Simulation summary

the product complex of the gas-phase silylation Co(tmeda)Cl2 + SiH4 → Co(tmeda)(SiH3)Cl + HCl, quartet; tmeda: tetramethylethylenediamine by ωB97X-D3(BJ) -> entropy relative to the separated reactants at 298 K and 1 bar -119.9 J/(mol K), q_Hirshfeld (first reactant fragment) 0.19 e, total spin population on the atoms of the first reactant 2.88
product complex of the gas-phase silylation Al(CH3CH(CH3)O)(CH3)2 + Si2H6 → Al(CH3CH(CH3)O)(SiH3)(CH3) + SiH3CH3, singlet spin state by ωB97X-D3(BJ) -> entropy relative to the separated reactants at 298 K and 1 bar -170.4 J/(mol K), Al···Si separation in the additional bonding contact between the reactants 3.10 angstrom, bond order (Mayer) of the additional Al···Si bonding interaction between the reactants 0.13, Al···H separation in the additional bonding contact between the reactants 2.01 angstrom, bond order (Mayer) of the additional Al···H bonding interaction between the reactants 0.19, q_Hirshfeld (first reactant fragment) 0.00 e
reactant complex of the gas-phase reaction CoCp(CO) + cyclo[NHSiH2NHSiH2] → CoH(cyclo[NSiH2NHSiH2])Cp(CO), triplet; second reactant: a molecular model of a silazane ring of two Si; surface modeled: silicon nitride by ωB97X-D3(BJ) (remark: a structure keeps a stray imaginary mode) -> entropy relative to the separated reactants at 298 K and 1 bar -157.7 J/(mol K)
an intermediate of the gas-phase ligand exchange MoO2F2 + AlCl3 → MoO2ClF + AlCl2F, singlet, with both the old and the new bonds by ωB97X-D3(BJ) -> entropy relative to the separated reactants at 298 K and 1 bar -151.9 J/(mol K), q_Hirshfeld (first reactant fragment) 0.01 e
the product complex of the gas-phase abstraction Ru(CH2CHCHCH2)(PhEt) + OH → Ru(cyclo[C(CHCH3)CHCHCHCHCH])(CH2CHCHCH2) + H2O, doublet; PhEt: ethylbenzene by ωB97X-D3(BJ) -> entropy relative to the separated reactants at 298 K and 1 bar -109.5 J/(mol K), q_Hirshfeld (first reactant fragment) 0.17 e, total spin population on the atoms of the first reactant 1.00
pre-reaction complex of the gas-phase reaction MoOF₄ + B(OH)(OSiH₃)₂ → Mo(OB(OSiH₃)₂)(OH)F₄, singlet; second reactant: a molecular model of boron's hydroxyl; surface modeled: silica by ωB97X-D3(BJ) -> entropy relative to the separated reactants at 298 K and 1 bar -165.0 J/(mol K), q_Hirshfeld (first reactant fragment) -0.10 e
reactant complex of the gas-phase reaction HfCpCl3 + cyclo[OSiH2OSiH2] → Hf(OSiH2OSiH2(cyclo[CHCHCHCHCH]))Cl3, singlet; second reactant: a molecular model of a siloxane ring of two Si; surface modeled: silica by ωB97X-D3(BJ) -> entropy relative to the separated reactants at 298 K and 1 bar -180.5 J/(mol K), r(Cl-Si) for the shorter additional inter-reactant bond 2.96 angstrom, Mayer BO (Cl-Si, shorter additional reactant–reactant bond) 0.17, length of the longer additional bond between the reactants (Cl-Si) 2.97 angstrom, Mayer BO (Cl-Si, longer additional reactant–reactant bond) 0.17, q_Hirshfeld (first reactant fragment) -0.05 e
an intermediate of the gas-phase ligand exchange Ga(CH3)3 + TiCl4 → Ga(CH3)2Cl + Ti(CH3)Cl3, singlet, with both the old and the new bonds by ωB97X-D3(BJ) -> entropy relative to the separated reactants at 298 K and 1 bar -172.8 J/(mol K), Ga···Ti separation in the additional bonding contact between the reactants 2.73 angstrom, bond order (Mayer) of the additional Ga···Ti bonding interaction between the reactants 0.21, C···Ti separation in the additional bonding contact between the reactants 2.94 angstrom, bond order (Mayer) of the additional C···Ti bonding interaction between the reactants 0.17, q_Hirshfeld (first reactant fragment) 0.12 e
the reactant complex of the gas-phase protolysis Cu(Me-amd) + HCOOH → Cu(HCOO) + HMe-amd, singlet; HMe-amd: N,N'-dimethylacetamidine, Me-amd: N,N'-dimethylacetamidinate by ωB97X-D3(BJ) -> entropy relative to the separated reactants at 298 K and 1 bar -178.9 J/(mol K), q_Hirshfeld (first reactant fragment) -0.14 e
pre-reaction adduct for gas-phase formation of MoO(OH)F₃ and SiF(OSiH₃)₃ from MoOF₄ and Si(OH)(OSiH₃)₃, singlet; second reactant: a molecular model of a lone silanol; surface modeled: silica by ωB97X-D3(BJ) -> entropy relative to the separated reactants at 298 K and 1 bar -181.5 J/(mol K), q_Hirshfeld (first reactant fragment) -0.07 e
reactant complex of the gas-phase oxidative addition MoHCp(CO)2 + NH3 → MoH2(NH2)Cp(CO)2, singlet spin state by ωB97X-D3(BJ) -> entropy relative to the separated reactants at 298 K and 1 bar -144.7 J/(mol K), q_Hirshfeld (first reactant fragment) -0.23 e
reactant-side complex (gas-phase ligand exchange, GaF₃ + SiH₂Cl₂ → GaHF₂ + SiHCl₂F), singlet spin state by ωB97X-D3(BJ) -> entropy relative to the separated reactants at 298 K and 1 bar -145.3 J/(mol K), Ga···Cl separation in the additional bonding contact between the reactants 2.42 angstrom, bond order (Mayer) of the additional Ga···Cl bonding interaction between the reactants 0.41, q_Hirshfeld (first reactant fragment) -0.23 e
post-reaction complex of the ligand exchange MoO₂F₂ + Si₂H₆ → MoH(O)₂F + SiH₃SiH₂F in the gas phase, singlet spin state by ωB97X-D3(BJ) -> entropy relative to the separated reactants at 298 K and 1 bar -140.9 J/(mol K), q_Hirshfeld (first reactant fragment) -0.12 e
intermediate local minimum on the PES of the gas-phase insertion MoOCl₃ + SiH₂ → MoO(SiH₂Cl)Cl₂, doublet, with both the old and the new bonds by ωB97X-D3(BJ) -> entropy relative to the separated reactants at 298 K and 1 bar -164.0 J/(mol K), q_Hirshfeld (first reactant fragment) -0.16 e, total spin population on the atoms of the first reactant 0.98
reactant complex of the gas-phase oxidative addition Rh(acac)(CO) + NH3 → RhH(acac)(NH2)(CO), singlet; acac: acetylacetonate by ωB97X-D3(BJ) -> entropy relative to the separated reactants at 298 K and 1 bar -151.3 J/(mol K), q_Hirshfeld (first reactant fragment) -0.23 e
reactant complex of the gas-phase reaction Ru(C2H5)Cp(CO) + SiF(OH)(OSiH3)2 → RuH(OSiF(OSiH3)2)(C2H5)Cp(CO), singlet; second reactant: a molecular model of a silanol beside a fluoride; surface modeled: silica by ωB97X-D3(BJ) -> entropy relative to the separated reactants at 298 K and 1 bar -205.5 J/(mol K), q_Hirshfeld (first reactant fragment) 0.14 e
reactant-side complex (gas-phase ligand exchange, Rh(CH₂CHCH₂)₃ + AlI₃ → Rh(CH₂CHCH₂)₂I + Al(CH₂CHCH₂)I₂), singlet spin state by ωB97X-D3(BJ) -> entropy relative to the separated reactants at 298 K and 1 bar -174.6 J/(mol K), q_Hirshfeld (first reactant fragment) 0.43 e
the reactant complex of the gas-phase reaction C6H5NH2 + Si(OCH3)(OSiH3)3 → Si(OH)(OSiH3)3 + C6H5NHCH3, singlet; second reactant: a molecular model of a methoxy group; surface modeled: silica by ωB97X-D3(BJ) -> entropy relative to the separated reactants at 298 K and 1 bar -194.5 J/(mol K), q_Hirshfeld (first reactant fragment) 0.03 e
reactant complex of the gas-phase oxidative addition Ir(C2H4)(acac) + NH3 → IrH(C2H4)(acac)(NH2), singlet; acac: acetylacetonate by ωB97X-D3(BJ) -> entropy relative to the separated reactants at 298 K and 1 bar -149.3 J/(mol K), q_Hirshfeld (first reactant fragment) -0.29 e
intermediate species in the vapor-phase ligand exchange of ScBr₃ with Zn(C₂H₅)₂ producing Sc(C₂H₅)Br₂ and Zn(C₂H₅)Br, singlet, not on the pathway, new bonds present alongside those to be cleaved by ωB97X-D3(BJ) -> entropy relative to the separated reactants at 298 K and 1 bar -185.3 J/(mol K), Sc···Zn separation in the additional bonding contact between the reactants 2.74 angstrom, bond order (Mayer) of the additional Sc···Zn bonding interaction between the reactants 0.12, Sc···C separation in the additional bonding contact between the reactants 2.67 angstrom, bond order (Mayer) of the additional Sc···C bonding interaction between the reactants 0.17, Br···Zn separation in the additional bonding contact between the reactants 2.75 angstrom
reactant complex of the gas-phase reaction Mo(MeCp)(CO)(NO) + B(OH)(OSiH3)2 → MoH(OB(OSiH3)2)(MeCp)(CO)(NO), singlet; second reactant: a molecular model of boron's hydroxyl; surface modeled: silica by ωB97X-D3(BJ) -> entropy relative to the separated reactants at 298 K and 1 bar -202.9 J/(mol K), Mo···Si separation in the additional bonding contact between the reactants 2.54 angstrom, bond order (Mayer) of the additional Mo···Si bonding interaction between the reactants 0.77, Mo···H separation in the additional bonding contact between the reactants 1.70 angstrom, bond order (Mayer) of the additional Mo···H bonding interaction between the reactants 0.56, C···Si separation in the additional bonding contact between the reactants 2.70 angstrom
the product complex of the gas-phase reaction RuCp2 + SiCl(OSiH3)3 → RuCpCl + Si(OSiH3)3(cyclo[CHCHCHCHCH]), singlet; second reactant: a molecular model of a chloride; surface modeled: silica by ωB97X-D3(BJ) -> entropy relative to the separated reactants at 298 K and 1 bar -197.1 J/(mol K), Ru···Si separation in the additional bonding contact between the reactants 2.20 angstrom, bond order (Mayer) of the additional Ru···Si bonding interaction between the reactants 0.75, r(Ru-H) for the shorter additional inter-reactant bond 1.71 angstrom, Mayer BO (Ru-H, shorter additional reactant–reactant bond) 0.40, length of the longer additional bond between the reactants (Ru-H) 1.72 angstrom
exit-channel complex of the gas-phase CH₃CH₂OH + Si(OCH₃)(OSiH₃)₃ → Si(OH)(OSiH₃)₃ + CH₃CH₂OCH₃ reaction, singlet; second reactant: a molecular model of a methoxy group; surface modeled: silica by ωB97X-D3(BJ) -> entropy relative to the separated reactants at 298 K and 1 bar -185.8 J/(mol K), q_Hirshfeld (first reactant fragment) 0.17 e
intermediate of the gas-phase ligand exchange Cu(iPr-amd) + Al(CH3)3 → Cu(CH3) + Al(iPr-amd)(CH3)2, singlet, with both the old and the new bonds; iPr-amd: N,N'-diisopropylacetamidinate by ωB97X-D3(BJ) -> entropy relative to the separated reactants at 298 K and 1 bar -212.4 J/(mol K), Cu···Al separation in the additional bonding contact between the reactants 2.38 angstrom, bond order (Mayer) of the additional Cu···Al bonding interaction between the reactants 0.29, q_Hirshfeld (first reactant fragment) 0.28 e
encounter complex in the gas-phase protolytic reaction of MoF₆ with N₂H₄ yielding Mo(NH₂NH)F₅ and HF, singlet spin state by ωB97X-D3(BJ) -> entropy relative to the separated reactants at 298 K and 1 bar -165.3 J/(mol K), q_Hirshfeld (first reactant fragment) -0.30 e
pre-reaction complex of the gas-phase oxidative addition RhCl(CO)₂ + HI → RhHClI(CO)₂, singlet spin state by ωB97X-D3(BJ) -> entropy relative to the separated reactants at 298 K and 1 bar -140.2 J/(mol K), q_Hirshfeld (first reactant fragment) -0.23 e
post-reaction complex of the ligand exchange TaI₅ + AlH₃ → TaHI₄ + AlH₂I in the gas phase, singlet spin state by ωB97X-D3(BJ) -> entropy relative to the separated reactants at 298 K and 1 bar -142.5 J/(mol K), Ta···Al separation in the additional bonding contact between the reactants 2.92 angstrom, bond order (Mayer) of the additional Ta···Al bonding interaction between the reactants 0.34, Ta···H separation in the additional bonding contact between the reactants 1.85 angstrom, bond order (Mayer) of the additional Ta···H bonding interaction between the reactants 0.51, I···Al separation in the additional bonding contact between the reactants 2.59 angstrom
the reactant complex of the gas-phase addition Ta((CH3)3CN)(N(CH3)2)3 + BH3 → TaH(BH2NC(CH3)3)(N(CH3)2)3, singlet by ωB97X-D3(BJ) -> entropy relative to the separated reactants at 298 K and 1 bar -158.8 J/(mol K), Ta···B separation in the additional bonding contact between the reactants 2.41 angstrom, bond order (Mayer) of the additional Ta···B bonding interaction between the reactants 0.28, N···B separation in the additional bonding contact between the reactants 1.56 angstrom, bond order (Mayer) of the additional N···B bonding interaction between the reactants 0.84, q_Hirshfeld (first reactant fragment) 0.20 e
the reactant complex of the gas-phase insertion Pt(CH3)2(cod) + SiF2 → Pt(SiF2CH3)(CH3)(cod), singlet; cod: 1,5-cyclooctadiene by ωB97X-D3(BJ) -> entropy relative to the separated reactants at 298 K and 1 bar -166.9 J/(mol K), q_Hirshfeld (first reactant fragment) 0.23 e
entrance-channel complex of the gas-phase Nb(CH₃O)₅ + H → Nb(CH₃O)₄(HCHO) + H₂ abstraction, doublet state by ωB97X-D3(BJ) -> entropy relative to the separated reactants at 298 K and 1 bar -66.0 J/(mol K), q_Hirshfeld (first reactant fragment) -0.03 e, total spin population on the atoms of the first reactant 0.05
product complex of the gas-phase reaction HfCpCl3 + SiH(OSiH3)3 → HfHCl3 + Si(OSiH3)3(cyclo[CHCHCHCHCH]), singlet; second reactant: a molecular model of a hydride; surface modeled: silica by ωB97X-D3(BJ) -> entropy relative to the separated reactants at 298 K and 1 bar -217.7 J/(mol K), Hf···Si separation in the additional bonding contact between the reactants 3.04 angstrom, bond order (Mayer) of the additional Hf···Si bonding interaction between the reactants 0.20, Hf···O separation in the additional bonding contact between the reactants 2.17 angstrom, bond order (Mayer) of the additional Hf···O bonding interaction between the reactants 0.44, q_Hirshfeld (first reactant fragment) 0.06 e
reactant complex of the gas-phase ligand exchange Si(CH3)3(N(CH3)2) + Zn(C2H5)2 → Si(CH2CH3)(CH3)3 + Zn(N(CH3)2)(C2H5), singlet spin state by ωB97X-D3(BJ) -> entropy relative to the separated reactants at 298 K and 1 bar -197.7 J/(mol K), q_Hirshfeld (first reactant fragment) 0.17 e